First-principles data

When a (0001)-oriented Hf2GdN3 surface (P-3m1, No. 164) is calculated with DFT (r2SCAN), the surface formation energy is 1.93 J/m2.